Computed values

At the r²SCAN+rVV10 level, rhombohedral VSe₂H (R3m) shows an absorption edge at α = 10 μm⁻¹ of 1.889 eV, a reflectance R at λ = 589 nm of 50.17 %, a real part of the complex refractive index at 589 nm of 5.476, an extinction coefficient k at 589 nm of 1.420, a real part of the complex refractive index at 193 nm of 1.132 and an extinction coefficient k at 193 nm of 1.746. At the PET-OMat-S (machine-learned potential) level, Co at a substitutional site (site 1 of 2) in ST12 Ge (1/48 substitution) shows a substitution energy of 1.6 eV. At the HSE06+D3 level, triclinic Zr₂S₃OI₄ (P1) shows an energy relative to the composition-weighted average of ZrS₂I₂ and ZrO₂I₂ in their P1̄ forms of -30.45 meV per atom. At the DFT (PBEsol) level, a neutral vacant Zn site in rhombohedral Sc-Rh-Zn-Ga compound Sc₄RhZnGa₂ (R3̄m) (32-atom supercell) shows a near-Fermi-level density of states (DOS, window half-width ≈ 0.4 eV) of 0.615 states/eV per atom. According to SOGGA, a (112̄0)-oriented trigonal ordered InP₀.₇₅As₀.₂₅ surface (P3m1) (film 4.2 angstroms in thickness) has an electron affinity χ of 3.5 eV. At the DFT (r2SCAN) level, a neutral Co antisite on the Ni site in tetragonal scandium cobalt nickel carbide (ScCo₂NiC) (P4/mmm) (30-atom supercell, referenced to the pure elements) shows a formation energy of 0.2 eV. At the vdW-DF3-opt1 level, triclinic Sn₈Si₇C (P1) shows a near-Fermi-level density of states (DOS, window half-width ≈ 0.4 eV) of 0.159 states/eV per atom. According to DFT (r2SCAN), the (110) surface of TiTaFeCo (F-43m) (4.2 Å film) (remark: doubtful) has an average nearest-neighbor distance ⟨dNN⟩ of 2.404 Å, a vertical distance between the film's topmost and bottommost nuclei of 2.196 Å and a shortest interatomic contact of 2.380 Å. At the r²SCAN+rVV10 level, Cr on the Nb site in tetragonal Nb-Ir compound NbIr (P4/mmm) (1/16 substitution) shows a near-Fermi-level density of states (DOS, window half-width ≈ 0.4 eV) of 0.717 states/eV per atom. According to hybrid DFT (HSE06), Zn2Ga3In3 (C2/m) has a near-Fermi-level density of states (DOS, window half-width ≈ 0.4 eV) of 0.336 states/eV per atom. According to rigid-ion Morse (force field), the (10-11) surface of BaAl2Ti2O8 (P-3) (8.2 Å film) has a surface energy of 1.0 J m⁻². According to hybrid DFT (HSE06), a neutral Au antisite on the Cu site in cubic Cu-Au-Sn compound CuAuSn (F4̄3m) (24-atom supercell, referenced to the pure elements) (remark: doubtful: it includes the strain energy of another functional's geometry) has a formation energy of 0.1 eV.